formula, case, method, remark, coadsorption energy E_coads of both reactant molecules (negative = bound) [eV]
α-cristobalite SiO2(101) with 4.9 single silanols per nm², "etch step (*O)3SiF + HCl(g) + H2O(g) → (*O)2SiClF + *OH + H2O(g) (HCl breaking the Si-O back bond, with H2O as the proton's relay), 1.63 nm² cell", HSE06-D3(BJ)//r2SCAN+rVV10, not checked against measurements; a proton is already shared or passed in the adsorbed state, -1.34
β-Si3N4(0001) with NH2 and NH coverages of 6.0 and 6.0 nm⁻², "etch step (*N)2ZrF2 + HF(g) + H2O(g) → (*N)ZrF3 + *NH + H2O(g) (HF breaking the Zr-N back bond, with H2O as the proton's relay; once the site has reacted with 1 HF; Zr in place of the reacting Si atom; the site also has a dative bond to *NH; the site also has a dative bond to *NH2), in-plane cell area of 1.50 nm²", r2SCAN+rVV10, not checked against measurements; a proton is already shared or passed in the adsorbed state, -1.60